First-principles data

[DFT-HSE06] sapphire (Al2O3), interstitial Mo atom (Mo_i), charge +2, spin 1, about S6 symmetry, nucleus: Al with 6 O at 1.79 to 2.13 Å, 2.3 Å from the atom with the most spin, mean of 2 alike (remark: the isotropic part lacks core polarization): ²⁷Al isotropic hyperfine coupling constant = -19.7 MHz, ²⁷Al dipolar hyperfine coupling b (A_∥ = a_iso + 2b) = 0.54 MHz